Compound & Symmetry & Case & Functional & Result \\
\hline
Bi3SbSTe5 & P1 & +0.75% shear strain between [010] and [100] & r2SCAN+D3(BJ) & calculated smallest direct gap 0.480 eV \\
LiHS & Pmc2_1 & - & PBE+D3(BJ) & mean electron effective mass 0.52 electron masses \\